crystal	space group	case	theory	calculated VBM–CBM gap [eV]
ordered In₀.₅GaAl₀.₅Se₃(001) surface	C2/c	6.5 Å slab	HSE06	2.4
BaGa2Al4	-	(110) film, about 9 Å thick (on the ordered crystal's own axes), with Ge for the outermost Ga	PBEsol	0.0
MoIr₃(10-10) surface	P6₃/mmc	9.5 Å slab	PBEsol	0.0
Rb₅H₃Cl₂(100) surface	C2/m	18.7 Å slab	HSE06	2.8